Simulation summary

N-site-doped GaN (P63mc, [Sn]/([Sn]+[N]) = 2.78%, N_Sn = 1.2×10²¹ cm⁻³), neutral dopants in a periodic supercell, undoped r2SCAN lattice parameters, without SOC by HSE06 on r2SCAN geometries (remark: not checked against measurements) -> theoretical mean energy of the second-lowest minority-spin impurity band in the gap (above the valence band edge) 2.01 eV, theoretical bottom of the second-lowest minority-spin impurity band in the gap (above the valence band edge) 1.78 eV, theoretical top of the second-lowest minority-spin impurity band in the gap (above the valence band edge) 2.71 eV, filling of the second-lowest minority-spin impurity band in the gap 75 %, share on Sn of the second-lowest minority-spin impurity band in the gap 37 %, share on Sn's neighbors of the second-lowest minority-spin impurity band in the gap 27 %